Computed values

MgLaIrSi$_{2}$ (space group I-4m2) by optB86b-vdW -> density of states within about 0.2 eV of the Fermi level 0.464 states/eV per atom
Ta$_{2}$WB$_{2}$ (space group P4/mbm) by vdW-DF3-opt1 -> density of states within about 0.2 eV of the Fermi level 0.234 states/eV per atom
YHfPt$_{4}$Ga$_{2}$ (space group P-6m2) by PBEsol -> density of states within about 0.2 eV of the Fermi level 0.489 states/eV per atom, shear modulus (Hill average) 56.88 GPa, Young's modulus (Hill average) 153.2 GPa, elastic constant C11 257.7 GPa, elastic constant C12 157.0 GPa, elastic constant C13 108.5 GPa
Ti$_{2}$Fe (space group I4/mmm), (110) slab, 10.4 Å slab by PBEsol -> density of states within about 0.2 eV of the Fermi level 0.926 states/eV per atom
Fe$_{3}$Pt$_{4}$Ni$_{2}$ (space group C2/m), (100) slab, 15.7 Å slab by PBEsol -> density of states within about 0.2 eV of the Fermi level 1.010 states/eV per atom, spin polarisation near the Fermi level -44.76 %
MgHfIr2 (space group Fm-3m), (110) surface, 6.7 Å film by MS1 (remark: doubtful) -> density of states within about 0.2 eV of the Fermi level 0.573 states/eV per atom
AgAuPdSn (space group P3m1) by PBEsol -> density of states within about 0.2 eV of the Fermi level 0.333 states/eV per atom, mean Fermi velocity 7.308 10⁵ m/s, shear modulus (Hill average) 18.91 GPa, Young's modulus (Hill average) 53.76 GPa, elastic constant C11 122.2 GPa, elastic constant C12 97.14 GPa
ZrNb$_{2}$N (space group P4/nmm) by MS-B86bl -> density of states within about 0.2 eV of the Fermi level 0.699 states/eV per atom
Fe$_{2}$CoNi$_{4}$ (space group I4/mmm), (110) slab, 7.0 Å slab by PBEsol -> density of states within about 0.2 eV of the Fermi level 1.312 states/eV per atom, spin polarisation near the Fermi level -69.79 %, largest spin moment on one atom 2.925 μB
Y$_{3}$Ag$_{2}$In (space group P4/mmm) by HSE03 -> density of states within about 0.2 eV of the Fermi level 0.587 states/eV per atom
Y$_{8}$RuCu$_{2}$ (space group C2/m), (100) slab, 8.1 Å slab by PBEsol -> density of states within about 0.2 eV of the Fermi level 1.101 states/eV per atom
HgSbAs (space group P3m1), (11-20) slab, 21.8 Å slab by BEEF-vdW -> density of states within about 0.2 eV of the Fermi level 0.198 states/eV per atom
Hf2TaSe4Te2 (space group C2/m), sheet, 1 layer by LDA -> density of states within about 0.2 eV of the Fermi level 0.405 states/eV per atom
Au$_{2}$Cu (space group Pnma), (001) slab, 8.3 Å slab by WC -> density of states within about 0.2 eV of the Fermi level 0.327 states/eV per atom
BaPdZn$_{2}$ (space group Cmcm), (001) slab, 7.6 Å slab by r²SCAN -> density of states within about 0.2 eV of the Fermi level 0.425 states/eV per atom
monoclinic Pt$_{3}$Si, (010) slab, 7.8 Å slab by HSE06 -> density of states within about 0.2 eV of the Fermi level 0.388 states/eV per atom